First-principles data

According to DFT-LDA, B4NP2As in P3m1 (at 7.5 GPa) has a calculated band gap of 0.00 eV.

According to r2SCAN+rVV10, InGa2Al2P5 in I-4m2 has an electron effective mass of 0.32 m_0.

At the r2SCAN meta-GGA level, Cu2HgGeSe2Te2 in Amm2 shows an atomic volume of 25.9 Å³/atom.

According to DFT-LDA, A15 vanadium-gallium (moments aligned ferromagnetically) (remark: doubtful) has a net magnetization of 0.00 μ_B/atom.